Computed values

We ran r2SCAN+rVV10//rev-vdW-DF2 on the reaction Co(CH2CHCH2)(CO)* → Co(CH2CHCH2)* + CO* on Si-terminated CoSi2(111) (remark: this method puts whole depositions too far uphill) and found that its reaction energy (each species adsorbed separately) is -0.45 eV.
When the reaction C3H9OSi* + H* → C3H10OSi at a full inhibitor layer of (dimethylamino)trimethylsilane (bound by SiMe3(NMe2) + H* → SiC3H9* + C2H7N; 2.5 per nm²) on amorphous HfO2 with 6.7 OH per nm² (1.19 nm² cell) is calculated with r2SCAN+rVV10 (remark: this method missed its lab check on layers' densities and losses; one patch of a glass that a learned potential made), the activation barrier is 0.80 eV, the reaction energy (to the adsorbed products) is 0.79 eV, the reaction energy (to the separated products) is 2.28 eV and the desorption energy of the gaseous product is 1.49 eV.
We ran HSE06 on a Te_Si center in diamond cubic Si (net spin 1 μB at charge +1 and 0 μB at charge 0) (remark: such barriers missed their lab check, and real ones can be far lower) and found that its Marcus capture barrier (electron capture at charge +1) is 0.22 eV.
When the reaction Si-O + HF → Si-F + H-O of one molecule with one Si-O bond in carbon-bridged OSG (SiCOH) with bridging CH2:O = 1:3 (model Si32C16O48H32) (at one 1.63 Å bond picked as typical, with the attacked Si bonded to 4 O, and the leaving O to 2 Si at an angle of 144° to the bond) is calculated with r2SCAN+rVV10 (remark: barely checked against measurements; the glass is a bond-switching model; probably about 0.2 eV too low, to judge by coupled cluster on molecules; the highest of 2 saddles), the transition-state energy (relative to the free gas and the empty glass) is 1.02 eV and the activation barrier (from the molecule's lowest state beside the bond) is 1.53 eV.